Q: What does ωB97M-V/SMD//B3LYP-D4 give for the aqueous cleavage of the Si-N bond of SiH-NH at a corner of the cage Si4(NH)6, whose other corners bear H (a cluster model of silicon nitride) by water (helped by H3PO4) (3 further explicit waters, etchant at 1 mol/L, associative path) (remark: this method missed its lab check; no saddle was found, so a constrained structure stands in for it)?
A: The electronic energy of the first transition state relative to the separated reactants (Si-O forms) is -55.9 kJ/mol.

Q: What does ωB97M-V/SMD//B3LYP-D4 give for Si(OSiH₃)F₂–OSiH₃ + H₃O⁺(aq) (Si–O acid hydrolysis, SiO₂ cluster model) (no extra explicit waters, [etchant] = 1 mol/L, by an associative mechanism) (remark: this method missed its lab check; with so few waters the separated reactants lie too high, so the etchant seems too reactive)?
A: The electronic energy of the first transition state relative to the separated reactants (Si-O forms and H transfer) is 56.7 kJ/mol, the electronic energy of the intermediate relative to the separated reactants (adduct) is 16.1 kJ/mol, the electronic energy of the second transition state relative to the separated reactants (Si-O breaks and H transfer) is 54.3 kJ/mol and the electronic energy of the product complex relative to the separated reactants is 11.6 kJ/mol.